With hybrid DFT (HSE06), we obtain for scandium replacing titanium at the interface of C54 TiSi₂(311) on Si(111) (1.3 x 10^14 cm^-2) (remark: an idealized interface; the same calculation in r2SCAN failed its lab check) an electron barrier of 0.34 eV and a hole barrier of 0.81 eV.